Calculated properties

compound, symmetry, case, theory, remark, formation energy [eV]
Hf3PtSe8, P-3m1, "neutral Pt vacancy, 48-atom cell, from the pure elements", r²SCAN+D3(BJ), -, 4.24
Co1 La6 Te2, #157, "neutral Co on the Te site, 27-atom cell, chemical potentials of the pure elements", PBEsol, -, 4.46
Nb1 Ru3 Ta1 Ti1, #99, "neutral Nb on the Ta site, 24-atom cell, chemical potentials of the pure elements", TM, doubtful: it includes the strain energy of another functional's geometry, 0.29
HfTa2Pt2S10, P-1, "neutral Hf interstitial, 30-atom cell, from the pure elements", BEEF-vdW, doubtful: it includes the strain energy of another functional's geometry, -2.19
Al3 Fe1 Sc12, #123, "neutral Fe on the Al site (site 2 of 2), 32-atom cell, chemical potentials of the pure elements", r2SCAN, doubtful, 1.81
CsAuI4O12, C2, "neutral O vacancy (site 4 of 6), 36-atom cell, from the pure elements", TM, doubtful: it includes the strain energy of another functional's geometry, 1.54
B1 Ga2 P3, #156, "neutral vacancy on the P sublattice (next to 3 B and 1 Ga), 24-atom cell, chemical potentials of the pure elements", PBEsol, -, 2.48
Al3 As1 Ga1 P3, #38, "neutral P on the Ga site, 32-atom cell, chemical potentials of the pure elements", PBEsol, -, 2.37
ordered CdS0.5Se0.5, #160, "neutral vacancy on the Cd sublattice (site 2 of 8), 48-atom cell, chemical potentials of the pure elements", r2SCAN, -, 4.29
Au1 Ir1 Rh1 Zn3 Zr3, #143, "neutral vacancy on the Zn sublattice, 27-atom cell, chemical potentials of the pure elements", HSE06, doubtful: it includes the strain energy of another functional's geometry, 1.76
Cr1 Cu1 Ni14, #123, "neutral Cr on the Ni site (site 1 of 5), 32-atom cell, chemical potentials of the pure elements", SevenNet-l3i5 (machine-learned potential), -, -0.65
Ba5 Li1 Nb4 O15, #166, "neutral vacancy on the Ba sublattice (site 1 of 3), 25-atom cell, chemical potentials of the pure elements", SevenNet-l3i5 (machine-learned potential), -, 6.04
Hf2 Pt1 S3 Se3, -, "neutral vacancy on the S sublattice (site 2 of 3) in a sheet, 27-atom cell, chemical potentials of the pure elements", PET-MAD-S 1.6 (machine-learned potential), -, 2.00
ordered Ga0.5Al0.5P, #11, "neutral P on the Ga site, 32-atom cell, chemical potentials of the pure elements", PBEsol, -, 1.73
Mn1 Ni4 Pd1, #216, "neutral N at an interstitial site, 24-atom cell, chemical potentials of the pure elements", optB88-vdW, doubtful: it includes the strain energy of another functional's geometry, 0.90
Ag1 Au1 O4 Sr2, #12, "neutral Ag on the Sr site, 24-atom cell, chemical potentials of the pure elements", SevenNet-l3i5 (machine-learned potential), -, 5.71